* AlH(CH₃)₂ on Al/Sc-terminated Al₃Sc(111) with 4.3 preadsorbed N(CH₃)₂ per nm², 1.16 nm² cell: optB88-vdW//rev-vdW-DF2 (remark: the same calculation in rev-vdW-DF2 missed its lab check on clean surfaces) binding energy to the surface (negative if bound) -1.69 eV
* BH₃ on Cl-precovered Ir(111) (7.8 Cl/nm²), 1.03 nm² cell: RPBE//rev-vdW-DF2 (remark: the same calculation in rev-vdW-DF2 missed its lab check on clean surfaces; the layer rearranges into a higher form than its reference, and a lower one may exist; the search may have missed a lower arrangement of the layer) binding energy to the surface (negative if bound) -1.07 eV, change in adsorption energy relative to the clean surface (positive = weaker binding) 1.09 eV
* SiH₂Cl₂ adsorbed on Si-terminated Mo₃Si(110) with 8.9 × 10¹⁴ atoms/cm² of predeposited Si, 1.35 nm² cell: rev-vdW-DF2 (remark: this method missed its lab check on clean surfaces) binding energy to the surface (negative if bound) -0.44 eV
* (CH₃)₃CNH₂(ads) on Ru(0001) (1.9 CH3C5H4/nm² preadsorbed), 1.59 nm² cell: optB88-vdW//rev-vdW-DF2 (remark: the same calculation in rev-vdW-DF2 missed its lab check on clean surfaces) binding energy to the surface (negative if bound) -1.24 eV
* SiH2(NHtBu)2 adsorbed on bare Cu2O(111), coverage 0.81 per nm², intact: RPBE-D3//r2SCAN+rVV10 (remark: not checked against measurements; at best metastable, as a reacted form is lower in r2SCAN+rVV10) ΔE_ads (negative means binding) -2.35 eV
* Sn(NMe2)4 adsorbed on hydroxylated monoclinic HfO2(001), with 7.6 bridging OH per nm², coverage 0.95 per nm², intact: ωB97M-V//r2SCAN+rVV10 (remark: not checked against measurements; at best metastable, as a reacted form is lower in r2SCAN+rVV10) ΔE_ads (negative means binding) -2.09 eV
* EtSH adsorbed on GaAs(100)-(2×2), ending in As dimers with one H each, coverage 0.78 per nm², intact: r2SCAN+rVV10 (remark: not checked against measurements) ΔE_ads (negative means binding) -0.44 eV
* BCl₃ on alpha-cristobalite SiO₂(101) bearing 4.9 surface OCH₃ groups per nm², coverage 0.61 per nm², intact: RPBE-D3//r2SCAN+rVV10 (remark: not checked against measurements; distant slab atoms move, so it may depend on the cell's size; at best metastable, as a reacted form is lower in r2SCAN+rVV10) ΔE_ads (negative means binding) -0.33 eV
* N2 adsorbed on bare InP(110), coverage 0.68 per nm², intact: rev-vdW-DF2//r2SCAN+rVV10 (remark: the same calculation in r2SCAN+rVV10 missed its lab check) ΔE_ads (negative means binding) -0.15 eV
* MoF6 adsorbed on Si-terminated tetragonal MoSi2(112) precovered with 14.5 F per nm², 1.24 nm² cell: rev-vdW-DF2 (remark: this method missed its lab check on clean surfaces; the surface itself rearranges; the layer rearranges into a lower form than its reference; it may split as it lands; the layer has a lower arrangement that the search missed; may include a further rebuilding of the surface) binding energy to the surface (negative if bound) -0.53 eV
* Mo(CO)₆ on fluorinated rutile SnO₂(110) (4.7 terminal F and 4.7 bridging F per nm²), coverage 0.78 per nm², intact: rev-vdW-DF2//r2SCAN+rVV10 (remark: not checked against measurements; the gap nearly closes, so it's sensitive to the cell and method; depends on the slab's thickness) ΔE_ads (negative means binding) -0.73 eV
* adsorbed MoCl₅ on a bare β-Ga₂O₃ (010) surface, coverage 0.73 per nm², intact: rev-vdW-DF2//r2SCAN+rVV10 (remark: not checked against measurements; partly dissociated, with a bond stretched by over 18%; the gap nearly closes, so it's sensitive to the cell and method; the surface is metastable, as it has a lower form; at best metastable, as a reacted form is lower in r2SCAN+rVV10; a bond of the surface opens) ΔE_ads (negative means binding) -3.27 eV
* N₂H₄ adsorbate on a clean wurtzite ZnO(101̄0) slab, coverage 0.75 per nm², intact: r2SCAN+rVV10 ΔE_ads (negative means binding) -1.99 eV
* EtOH adsorbed on fluorinated monoclinic ZrO2(001), with 7.5 bridging F per nm², coverage 0.93 per nm², intact: HSE06-D3//r2SCAN+rVV10 (remark: not checked against measurements) ΔE_ads (negative means binding) -1.42 eV
* (CH₃)₂NNH₂(ads) on Mo(110) with an initial acetylacetonate coverage of 2.3 per nm², 1.75 nm² cell, acac: acetylacetonate: r2SCAN+rVV10//rev-vdW-DF2 (remark: the same calculation in rev-vdW-DF2 missed its lab check on clean surfaces; the layer has a lower arrangement that the search missed) binding energy to the surface (negative if bound) -1.39 eV
* atomic I adsorbed on Al/Ir-terminated IrAl(110) precovered with 7.8 Cl per nm², 1.02 nm² cell: r2SCAN+rVV10//rev-vdW-DF2 (remark: the same calculation in rev-vdW-DF2 missed its lab check on clean surfaces; the layer rearranges into a higher form than its reference, and a lower one may exist) binding energy to the surface (negative if bound) -1.50 eV, change in adsorption energy relative to the clean surface (positive = weaker binding) 1.58 eV
* CH₄ on Al/Co-terminated CoAl(110) with 7.7 preadsorbed CH₃ per nm², 0.91 nm² cell: rev-vdW-DF2 (remark: this method missed its lab check on clean surfaces) binding energy to the surface (negative if bound) -0.14 eV, change in adsorption energy relative to the clean surface (positive = weaker binding) -0.03 eV
* Br(ads) on Al₃Ta(110) (Al termination, I precoverage 2.9 nm⁻²), 1.4 nm² cell: optB88-vdW//rev-vdW-DF2 (remark: the same calculation in rev-vdW-DF2 missed its lab check on clean surfaces) binding energy to the surface (negative if bound) -3.21 eV, change in adsorption energy relative to the clean surface (positive = weaker binding) 0.22 eV
* MoOCl₄ adsorbed on H-terminated Si(111), with one H on each top Si atom, coverage 0.87 per nm², intact: r2SCAN+rVV10 (remark: not checked against measurements; the gap nearly closes, so it's sensitive to the cell and method) ΔE_ads (negative means binding) -0.61 eV
* N₂H₄ on F-precovered Rh(111) (11.9 F/nm²), 1.01 nm² cell: optB88-vdW//rev-vdW-DF2 (remark: the same calculation in rev-vdW-DF2 missed its lab check on clean surfaces) binding energy to the surface (negative if bound) -3.26 eV, change in adsorption energy relative to the clean surface (positive = weaker binding) -1.73 eV
* HNMe2 adsorbed on GaN(0001), with three Cl for every four top Ga atoms, coverage 0.95 per nm², intact: ωB97M-V//r2SCAN+rVV10 (remark: not checked against measurements; the slab has an unscreened polarization field) ΔE_ads (negative means binding) -0.35 eV
* SiH₃OCH₃/HfSi(210) (Si termination, lattice parameters b < c < a): r2SCAN+rVV10//rev-vdW-DF2 (remark: the same calculation in rev-vdW-DF2 missed its lab check) binding energy to the surface (negative if bound) -1.79 eV, energy of formation from CH₄(g), H₂O(g), SiH₄(g) and H₂(g) -1.23 eV
* SiH2Cl2 adsorbed on Co/Si-terminated CoSi(100) precovered with 1.3 iPr-amd per nm², 1.56 nm² cell, iPr-amd: N,N'-diisopropylacetamidinate: optB88-vdW//rev-vdW-DF2 (remark: the same calculation in rev-vdW-DF2 missed its lab check on clean surfaces; it may split as it lands) binding energy to the surface (negative if bound) -1.77 eV
* OH adsorbed on bare GaSb(110), coverage 0.63 per nm², intact: RPBE-D3//r2SCAN+rVV10 (remark: the same calculation in r2SCAN+rVV10 missed its lab check) ΔE_ads (negative means binding) -2.65 eV
* DMAI adsorbed on bare Al(111), coverage 0.91 per nm², intact: rev-vdW-DF2 (remark: the same calculation in r2SCAN+rVV10 missed its lab check; counts from the monomer, though the vapour can be largely dimers) ΔE_ads (negative means binding) -1.54 eV
* HNMe2 adsorbed on Ge(100)-(2×1), with one SH and one H on each dimer, and every SH on the same side of the row, coverage 0.78 per nm², intact: r2SCAN+rVV10 (remark: not checked against measurements; at best metastable, as a reacted form is lower in r2SCAN+rVV10) ΔE_ads (negative means binding) -0.43 eV
* Ru(C6H6)(chd) adsorbed on Al-terminated RuAl(100) precovered with 6.2 CH3 per nm², 1.61 nm² cell, chd: 1,3-cyclohexadiene: optB88-vdW//rev-vdW-DF2 (remark: the same calculation in rev-vdW-DF2 missed its lab check on clean surfaces) binding energy to the surface (negative if bound) -0.99 eV, change in adsorption energy relative to the clean surface (positive = weaker binding) -0.24 eV
* cyclo[CH(SiH₃)CHCHCHCH] adsorbed on Si-terminated ZrSi₂(021) (axes c < a < b): r2SCAN+rVV10//rev-vdW-DF2 (remark: the same calculation in rev-vdW-DF2 missed its lab check) binding energy to the surface (negative if bound) -1.54 eV, formation energy taking SiH₄(g), CH₄(g) and H₂(g) as reference states 5.22 eV
* AlH2(dmap) adsorbed on Ni(111), dmap: 1-dimethylamino-2-propoxide: RPBE//rev-vdW-DF2 (remark: the same calculation in rev-vdW-DF2 missed its lab check; some starts fell apart, so it may be short-lived) binding energy to the surface (negative if bound) -0.72 eV, E_form (ref. Al(s), CH₄(g), H₂O(g), NH₃(g), H₂(g)) 4.37 eV
* CF₄ on a suspended single layer of WSe₂, coverage 0.66 per nm², intact: ωB97M-V//r2SCAN+rVV10 (remark: not checked against measurements) ΔE_ads (negative means binding) -0.19 eV
* CH₃ adsorption on Al-terminated θ-phase CuAl₂(001) bearing 2.2 preadsorbed 1,1,1,5,5,5-hexafluoroacetylacetonate ligands per nm², 1.83 nm² cell, hfac: hexafluoroacetylacetonate: r2SCAN+rVV10//rev-vdW-DF2 (remark: the same calculation in rev-vdW-DF2 missed its lab check on clean surfaces; the surface itself rearranges; the layer rearranges into a lower form than its reference; the search may have missed a lower arrangement of the layer) binding energy to the surface (negative if bound) -2.06 eV
* PH₃ adsorbate on 4H-SiC(0001̄) with a complete C–H termination layer, coverage 1.02 per nm², intact: RPBE-D3//r2SCAN+rVV10 (remark: not checked against measurements) ΔE_ads (negative means binding) -0.19 eV